First-principles data

We ran HSE06 on the complex formed by a gallium atom occupying a silicon lattice site and a gallium atom occupying a silicon lattice site (GaSi–GaSi) in alpha-quartz silica (charge -1, spin 1/2, about C1 symmetry, nucleus: Ga with 4 O at 1.77 to 1.92 Å, part of the defect, 1.92 Å from the atom with the most spin) and found that its quadrupole coupling eQVzz/h of ⁶⁹Ga is 40.5 MHz, its field-gradient asymmetry η is 0.24, its net spin on the atom (in its Voronoi cell) is -0.005 electrons, its net s spin on the atom (in its PAW sphere) is -0.004 electrons, its net p spin on the atom (in its PAW sphere) is -0.010 electrons and its net d spin on the atom (in its PAW sphere) is 0.003 electrons. We ran rev-vdW-DF2 on the band of the symmetric As-H stretch of AsH2 bonded to Ge (mixed with the Si-H stretch of SiH bonded to three Si; one mode per cell) at the reacting site after the step AsH3(g) → AsH2* + H* (at two bonded surface atoms (bare Ge and bare Ge)) on Si(110) with adsorbed H covering the rest of the surface (cell area 1.3 nm²) (remark: not checked against measurements; the product may have lower forms) and found that its infrared intensity (per cell, field normal to the surface) is 1.4 km/mol.